Formula, Symmetry, System, Theory, Remark, Result
a bilayer of WSSe (Se-W-S from the bottom) on WSSe (S-W-Se from the bottom) midway between AbA BcB and AbA CaC stacking, -, "sites lettered from the bottom, anions in capitals", rev-vdW-DF2, not checked against measurements; sensitive to the choice of valence shells, energy relative to AbA BcB stacking 14.41 meV per unit cell; interlayer spacing between the facing atomic planes 3.345 Å
a-In-Ga-O (cation ratio In:Ga = 2:1), -, "In atom (bonded to 4 O; 3.56 Å from the defect) at an O vacancy holding one H (charge -1; as H on metal; the missing O was bonded to 3 In and 1 Ga; nearest metals In at 1.7 Å, Ga at 2.2 Å, In at 2.2 Å, Ga at 2.5 Å and Ga at 3.5 Å)", r2SCAN, "not checked against measurements; a learned potential made the glass; metals trap two of the electrons, and in HSE06 such forms are almost never as stable as charge +1; without the cell's charged background, about 0.2 eV higher per unit of positive charge; with the core hole its sign may differ", initial-state In 1s binding-energy shift (relative to its element's mean in the defect-free film) 0.46 eV; initial-state In 1s binding-energy shift (relative to the same atom without the defect) 0.16 eV
WC-type niobium nitride, -, r2SCAN-relaxed structure, r2SCAN + Boltzmann transport with a constant mean free path, this method missed its lab check, apparent carrier density from the size of the mean Hall coefficient at 295 K 0.133 ×10²² cm⁻³; Hall mobility at 295 K per nm of mean free path 5.31 cm²/(V s)
indium gallium zinc oxide, R3m, "O-site P, ordered configuration, O site with Ga_3Zn_1 coordination, +1 charge state, with off-site relaxation of P", PBEsol, its small supercell probably lowers the symmetry, distance from P to Zn (the nearest Zn among the neighbors of P and of its starting site) 3.15 Å; stretching force constant between P and Zn (the nearest Zn among the neighbors of P and of its starting site) 0.6 eV/Å²
reaction Ru(cod)(CO)3* + O* → Ru(CO)3* + cyclo[CH(O)CH2CH2CHCHCH2CH2CH]* on Ru(0001), -, "cod: 1,5-cyclooctadiene", optB88-vdW//rev-vdW-DF2, this method puts whole depositions too far uphill; a ligand is bound by another atom than usual, reaction energy (each species adsorbed separately) 0.85 eV
surface reaction Mo(CH₃C(CH₂)(CH₃)N)_ads → Mo_ads + CH₃C(CH₂)(CH₃)N_ads on Mo(321), -, -, r2SCAN+rVV10//rev-vdW-DF2, this method puts whole depositions too far uphill, reaction energy (each species adsorbed separately) -0.13 eV
H-terminated Si(111) with one H per top-layer Si atom, -, "etch step (*Si)GeCl3 + Cl2(g) → *SiCl + GeCl4(g) (Cl2 breaking the last Ge-Si back bond), 1.15 nm^2 surface supercell", r2SCAN+rVV10, -, zero-point correction to the adsorption energy before reaction 0.01 eV; zero-point correction to the reaction energy (from the separated reactants to the separated products) 0.03 eV
cyclo[C(CH₂)CHCHCHCH] surface species on iridium (111), -, -, detailed balance with unit sticking on r2SCAN+rVV10//rev-vdW-DF2, the same calculation in rev-vdW-DF2 missed its lab check on binding energies, log10 of the desorption rate constant in s⁻¹ (200 °C) -26.1; log10 of the desorption rate constant in s⁻¹ (300 °C) -18.3; log10 of the desorption rate constant in s⁻¹ (400 °C) -12.8
amorphous In-Ga-Zn oxide (In:Ga:Zn = 1:4:1), -, O atom (of those within 4 Å) whose 1s level changes most at an O vacancy holding one H (charge -1; with two electrons trapped on metals), LAK on r2SCAN geometries, such values missed their lab check; a learned potential made the glass; some sites may ionize in a larger cell; some sites include a lasting rearrangement of the glass; most sites are probably less stable than at charge +1, size of the quadrupole coupling C_Q of ¹⁷O (mean over 6 sites) 4.78 MHz; size of the quadrupole coupling C_Q of ¹⁷O (lowest of 6 sites) 2.59 MHz; size of the quadrupole coupling C_Q of ¹⁷O (highest of 6 sites) 6.53 MHz; scatter (1σ) of the size of the quadrupole coupling C_Q of ¹⁷O (over 6 sites) 1.38 MHz
monoclinic hafnium oxide, -, "interstitial Fe, charge +1, spin 3/2, about Ci symmetry, nucleus: Hf with 7 O at 2.08 to 2.26 Å and 1 Fe at 2.48 Å, 2.48 Å from the atom with the most spin, mean of 2 alike", DD-PBE0 on HSE06 geometries, -, net spin on the atom (in its Voronoi cell) -0.048 electrons
"NiSi(010) surface without adsorbates (Pnma indexing, shortest axis b)", -, "etch step CCl4(g) → CCl2 (on 2 Ni) + 2 Cl (each on 1 Si), where the CCl2 is held only through its Cl, with no bond from its C to the surface (CCl4 breaking its C-Cl bond), 1.13 nm^2 surface supercell", r2SCAN+rVV10, "not checked against measurements; the surface is metastable, as it has a lower form", adsorption energy before reaction (negative if bound) -0.76 eV
4H-SiC, P63mc, "B on C's site next to interstitial C, 4H polytype, charge 0, spin 1/2, on the quasi-cubic site of C, about Cs symmetry, nucleus: C with 4 Si at 1.88 to 1.91 Å, 2.99 Å from the atom with the most spin", HSE06, this charge is never the stable one, principal ¹³C hyperfine value (smallest in size) 10.8 MHz; principal ¹³C hyperfine value (middle in size) 11.0 MHz; principal ¹³C hyperfine value (largest in size) 14.1 MHz; core-polarization part of the isotropic ¹³C hyperfine coupling -0.08 MHz